Computed values

Task: estimate the harmonic transition-state theory on optB88-vdW//rev-vdW-DF2 result for dissociation of adsorbed NH2 into NH* and H* on Al-terminated θ-CuAl2(001) (remark: the same calculation in rev-vdW-DF2 missed its lab check on barriers).
Answer: log10 of the forward rate constant in s⁻¹ (200 °C) 2.8, log10 of the forward rate constant in s⁻¹ (300 °C) 4.6, log10 of the forward rate constant in s⁻¹ (400 °C) 6.0 and log10 of the backward rate constant in s⁻¹ (300 °C, per site at unit coverages) 0.6

Q: What does r²SCAN give for an In atom (with a share of the trapped electrons; neighbours O at 2.06, 2.20, 2.32, 2.38 and 2.46 Å; nearest metal In at 2.96 Å; 2.99 Å from the defect) at interstitial H (charge -1; as a hydroxyl; nearest metals In at 2.4 Å, In at 2.5 Å, Ga at 2.8 Å, In at 2.9 Å and In at 3.0 Å) in a-InGaO (In:Ga = 1:1) (remark: a learned potential made the glass; it may ionize in a larger cell; metals trap two of the electrons, and in HSE06 such forms are almost never as stable as charge +1; includes a lasting rearrangement of the glass)?
A: The gain of s electrons in the atom's sphere (relative to the same atom without the defect) is 0.10.

Task: estimate the r²SCAN+rVV10 result for a surface Zr atom (bonded to 6 O, and to S of the adsorbate; 1.2 Å below the adsorbate-free surface's top heavy atom) beside reacted MeSH (split into CH3S (on Zr) and H (on O)) on hydroxylated (-111) surface of monoclinic ZrO2 with 4.5 bridging OH groups per nm² (θ = 0.75 nm⁻²) (remark: other products may be lower).
Answer: shortest bond length Zr-O 2.10 Å, longest bond length Zr-O 2.27 Å and bond length Zr-S (to the adsorbate) 2.63 Å

Task: estimate the rev-vdW-DF2 result for an ordered monolayer of the thiol C6H6S (R-SH → RS* + H*, R = phenyl, H* on a surface anion) on clean anatase TiO2(101) surface (grafting density 3.45 molecules/nm², 2 per simulation cell) (remark: this kind of calculation missed its lab check; such changes were mostly too negative).
Answer: change in work function on coating (the step in the vacuum level, with no band bending) -0.50 eV

Task: estimate the r²SCAN-D4//ωB97X-D3(BJ) result for gaseous Si(SiH3)Cl3 (name: trichloro(silyl)silane) (remark: this method's mean absolute error is over its lab check's limit).
Answer: vertical ionization energy 10.23 eV

Q: What does r²SCAN+rVV10 give for tricarbonyl(trimethylenemethane)ruthenium adsorbed on a full inhibitor layer of butylphosphonic acid (bound by BuPO3H2 → PC4H10O3* + ½ H2; 5.4 per nm²) on bare (110) face of tungsten (simulation cell cross-section 1.48 nm²)?
A: The shortest distance from the molecule's O to an inhibitor's H is 2.60 Å, the height of the precursor's Ru above the undisturbed layer's top heavy atom is 2.0 Å and the net Bader charge of the adsorbed molecule is -0.02 e.

Q: What does ωB97M-V//ωB97X-D3(BJ) give for the gas-phase electron-impact dissociative ionization e + RuHCl → RuCl⁺ + H + 2e (remark: not checked against measurements; a ground state's spin is unsure)?
A: The thermochemical threshold energy at 0 K is 10.55 eV.

Q: What does optB88-vdW//rev-vdW-DF2 give for adsorbed AlCl on Ir(111) (remark: the same calculation in rev-vdW-DF2 missed its lab check on binding energies)?
A: The harmonic free energy of adsorption at 10 Pa (200 °C) is -2.32 eV, the harmonic free energy of adsorption at 10 Pa (300 °C) is -2.09 eV and the harmonic free energy of adsorption at 10 Pa (400 °C) is -1.86 eV.

Q: What does r²SCAN give for an Si2N• center near the Si4O5N2/Si(001) interface (4.6 Å into the amorphous Si4O5N2 from interface 2, total charge 0, reaction: N-H + H′2 → N-H′ + HH′) (remark: one path at one site in one model; the reactants have a lower arrangement; not checked against measurements)?
A: The energy of the initial state relative to the neutral passivated site alone and H2 in the gas is 0.06 eV.

Q: What does r²SCAN+rVV10 give for a slab model of the tetragonal Hf0.5Zr0.5O2 (110) surface (P42/nmc, free-standing, 6 cation layers) (indexed on a 3.6 × 3.6 × 5.2 Å cell, Hf and Zr in alternate planes, at +1.5% biaxial strain, bare, held to its symmetry) (remark: not checked against measurements; keeps its phase only while its symmetry is held)?
A: The surface stress along the cell's 5.14 Å edge (positive if tensile) is 3.72 N/m, the surface stress perpendicular to the cell's 5.14 Å edge (positive if tensile) is 6.38 N/m and the magnitude of the shear surface stress along the cell's 5.14 Å edge is 0.01 N/m.

Q: What does r²SCAN molecular dynamics give for the recoil ejection of CuF from the surface of clean Cu(111) surface after addition of 1.5 F/nm² (kick along the outward normal to the group CuF as a whole with ligands that it shared with its neighbours, which has 9 Cu-Cu and 2 F-Cu bonds to the surface and whose Cu lies 1.40 Å below the highest atom, 0.66 nm² cell at 0 K, one trajectory after a recoil of 5.423 eV) (remark: may be off, as the trajectory didn't conserve energy well)?
A: The kinetic energy of the CuF along the normal (at 15.36 fs) is 4.82 eV, the kinetic energy of the CuF along the normal (at 30.81 fs) is 4.00 eV, the kinetic energy of the CuF along the normal (at 47.17 fs) is 3.27 eV, the kinetic energy of the CuF along the normal (at 66.33 fs) is 2.50 eV, the kinetic energy of the CuF along the normal (at 89.22 fs) is 1.78 eV and the kinetic energy of the CuF along the normal (at 115.37 fs) is 1.37 eV.

Task: estimate the HSE06 result for an adatom of Pd on free-standing monolayer 1T-PtSe2 (remark: such sites, shapes and spins missed their lab check).
Answer: net spin moment (charge +1) 1 μB, distance from the Pd atom to its nearest neighbour, Se (charge +1) 2.48 Å, height of the Pd atom above the sheet's outer atomic plane (charge +1) 1.63 Å, Bader charge of the Pd atom (charge +1) 0.29 e, net spin moment (charge 0) 0.0 μB and distance from the Pd atom to its nearest neighbour, Se (charge 0) 2.55 Å

Task: estimate the scalar-relativistic PBE0 result for an isolated pair of neutral S and Ni atoms (lowest electronic state found, relative to the separate atoms) (remark: not checked against measurements).
Answer: interaction energy (0.2 Å apart) 8527.5 eV, interaction energy (0.25 Å apart) 5337.0 eV, interaction energy (0.3 Å apart) 3485.6 eV, interaction energy (0.35 Å apart) 2343.7 eV, interaction energy (0.4 Å apart) 1621.0 eV and interaction energy (0.45 Å apart) 1159.4 eV

Task: estimate the HISS result for a vacant O site with H and F introduced, near the interface of amorphous Al2O3 on amorphous InGaZnO4 (0.2 Å from interface 1 on the amorphous InGaZnO4 side) (remark: one site in one model; not checked against measurements).
Answer: binding energy (positive if bound) relative to a free H atom and a free F atom (Fermi level at the CBM of amorphous InGaZnO4) 7.56 eV

Q: What does HSE06 on r²SCAN+rVV10 geometries give for an unsupported (10-10) nanosheet of 6 cation layers taken from the wurtzite polymorph of AlN (P6_3mc) (biaxial strain ε = +2%, bare surfaces) (remark: not checked against measurements; the k-mesh can miss a band edge)?
A: The electron affinity (from the bulk band edge, mean of both faces) is 1.43 eV.

Task: estimate the HSE06 ΔSCF on r²SCAN+rVV10 geometries result for a Cl atom (in Cl3Si; bonded to Si; one of 2 alike) of reacted SiCl4 (split into Cl3Si (on Al and O) and Cl (on Al)) on bare α-Al2O3 (0001) substrate (θ = 0.73 nm⁻²) (remark: not checked against measurements; other products may be lower).
Answer: core-level Cl 2p3/2 binding-energy shift (relative to Cl bonded to Si in gaseous SiCl4) -1.63 eV

Q: What does PBEsol (partly with r²SCAN force constants) + T-matrix and Boltzmann transport give for an O dopant on an As site (OAs) in cubic gallium arsenide (1E20 defects/cm3 of charge -1, O relaxes away from the ideal site, phonon scattering by carriers not included) (remark: the same calculation in r2SCAN missed its lab check on dopants that give free carriers; the defect's scattering is probably a little low; from a small supercell, whose images affect the defect strongly; rough, as an atom is too loosely held to be harmonic)?
A: The reduction of the lattice thermal conductivity at 300 K is 68 % and the added thermal resistivity at 300 K is 59 m K/kW.

Task: estimate the r²SCAN result for an Al vacancy defect (VAl) in zirconium trialuminide (space group I4/mmm) (D0₂₃ structure) (remark: not checked against measurements).
Answer: migration volume (along c) 2.0 Å³, Vineyard attempt frequency (along c) 6.8 THz and magnitude of the saddle's imaginary frequency (along c) 4.4 THz

Q: What does rev-vdW-DF2 give for benzaldehyde adsorbed on bare θ-TaN(0001), ending in Ta (non-dissociative adsorption, θ = 1.12 nm⁻²) (remark: the surface is metastable, as it has a lower form)?
A: The shortest bond from adsorbate O to surface Ta is 1.99 Å.

Task: estimate the PBEsol ΔSCF on r²SCAN+rVV10 geometries result for a Cl atom (bonded to Si of the surface) of reacted GeCl4 (split into Cl3Ge (on Si) and Cl (on Si)) on silicon (100) surface in the 2×1 reconstruction with one hydrogen atom bonded to each dimer atom (θ = 0.85 nm⁻²) (remark: its lab check passed, but had no case like this; other products may be lower).
Answer: core-level Cl 2p3/2 binding energy (from the vacuum level of the adsorbate-free surface, calibrated to one measured line) 203.82 eV

Task: estimate the HSE06 on r²SCAN+rVV10 geometries result for a 4-layer stack of H-MoTe2 in AbA CaC AbA BaB stacking (stacking sequence read from the bottom up, capital letters denote anions) (remark: not checked against measurements).
Answer: mean electrostatic potential at layer 2's atoms minus layer 1's (from the bottom) 57.2 mV, mean electrostatic potential at layer 3's atoms minus layer 2's (from the bottom) -49.5 mV and mean electrostatic potential at layer 4's atoms minus layer 3's (from the bottom) -9.3 mV

Task: estimate the rev-vdW-DF2 result for an ordered monolayer of the carboxylic acid C12H24O2 (R-COOH → RCOO* + H*, R = undecyl, H* on a surface anion) on clean (111) facet of Cu2O (remark: this kind of calculation missed its lab check; a non-stoichiometric surface may be more stable; at one density or more, not every molecule is bonded to the surface; at one density or more, protons moved, so the layer isn't quite the equation's product; at one density or more, includes a rearrangement of the surface).
Answer: packing density with the lowest energy per molecule (out of 3.23 and 4.84) 3.23 molecules/nm²

Task: estimate the LAK with a full core hole on r²SCAN geometries result for an O atom (neighbours Ga at 1.78 Å (which has 4 O), Zn at 2.03 Å (4 O), In at 2.07 Å (4 O)) in low-density amorphous InGaZnO4 (4.75 g/cm³) (pristine structure from quench run 3, 1 eV line broadening, absolute energy scale set by the measured peak of ZnO) (remark: not checked against measurements; a learned potential made the glass).
Answer: peak cross-section of the O K-edge absorption (1st of 3 peaks) 0.69 Mb, peak cross-section of the O K-edge absorption (2nd of 3 peaks) 1.08 Mb and peak cross-section of the O K-edge absorption (3rd of 3 peaks) 0.47 Mb

Task: estimate the ωB97M-V//r²SCAN+rVV10 with a CCSD(T) cluster correction result for the reaction SiH2(g) + Cl* → SiH2Cl* (insertion in a surface bond) at a surface Ge atom next to Ge on Si(001)-(2×1)-Cl surface (periodic surface cell, 2.36 nm²) (remark: not checked against measurements; a lower path may exist; a structure isn't fully relaxed).
Answer: transition-state energy (relative to the separated reactants) -1.55 eV

Task: estimate the RPBE//rev-vdW-DF2 result for Al(C2H5)Br adsorbed on Al-terminated γ-TiAl(110) (remark: the same calculation in rev-vdW-DF2 missed its lab check).
Answer: formation energy (against Al(s), HBr(g), CH4(g) and H2(g)) -0.28 eV

Q: What does PBE0-D3(BJ) give for the gas-phase reaction ReF6 + NH3 → ReF5(NH2) + HF (remark: spin-orbit coupling is treated only roughly)?
A: The magnitude of the transition state's imaginary frequency is 406 cm-1, the N-H distance in the transition state (breaking bond) is 1.392 Å, the Re-F distance in the transition state (breaking bond) is 2.324 Å, the F-H distance in the transition state (forming bond) is 1.049 Å and the Re-N distance in the transition state (forming bond) is 2.031 Å.

Task: estimate the optB88-vdW//rev-vdW-DF2 result for the decomposition SiClF2* → SiF2* + Cl* over MnP-structured RhSi (011), Si termination, axes b < a < c (remark: the same calculation in rev-vdW-DF2 missed its lab check; no saddle was found on the path).
Answer: energy of the proposed path's top above the adsorbed reactant 0.00 eV

Q: What does HSE06 give for a Si dangling bond (backed by two N and one O) with Sb in place of the Si near the interface of SiO2 on Si3N4 (0.7 Å into the amorphous Si3N4 from interface 2) (remark: one site in one model; the glass itself may hold the carrier; this method missed its lab check)?
A: The transition level above valence band of amorphous Si3N4 (-1/-2) is 3.57 eV.

Task: estimate the r²SCAN ΔSCF on r²SCAN+rVV10 geometries result for an O atom (in OH; bonded to H, and to C of the surface; accepting an H bond from O, donating an H bond to O) of reacted H2O2 (split into OH (on Si) and CH4O (with CH3 from the slab, with no bond to the surface)) on amorphous SiO2 with a surface Si-CH3 density of 4.1 nm⁻² (θ = 0.69 nm⁻²) (remark: not checked against measurements; one small patch, and a learned potential made the glass; other products may be lower).
Answer: core-level O 1s binding-energy shift (relative to O bonded to H and O in gaseous H2O2) -2.71 eV, initial-state part of the O 1s shift (relative to O bonded to H and O in gaseous H2O2) -1.44 eV and final-state (screening) part of the O 1s shift (relative to O bonded to H and O in gaseous H2O2) -1.27 eV

Task: estimate the r²SCAN result for an O vacancy near the interface of amorphous Al2O3 on amorphous In3GaZn2O8 (0.4 Å into the amorphous Al2O3 from interface 1, at a site bonded to 3 Al, Fermi level at the VBM of amorphous In3GaZn2O8, against O2 molecules) (remark: one site in one model; not converged with the cell's size; a lower structure may be missing; not checked against measurements).
Answer: formation energy (charge +2) 0.19 eV

Q: What does rev-vdW-DF2 give for As_Mo in Mo(100) (site depth 4.6 Å)?
A: The height of As above the clean surface's top atoms is -4.59 Å, the displacement of As from the lattice site is 0.01 Å, the distance from As to the nearest Mo is 2.72 Å, the Bader charge of As is -0.68 e and the largest displacement of a host atom is 0.06 Å.

Q: What does ωB97M-V//ωB97X-D3(BJ) give for the gas-phase DEA reaction e⁻ + BiH → Bi + H⁻ (remark: not checked against measurements)?
A: The thermochemical threshold energy at 0 K is 1.48 eV.